Computed values

Crystal	Space group	Theory	Computed bandgap energy [eV]
InSbSTe2	No. 160	revPBE+D3	0.00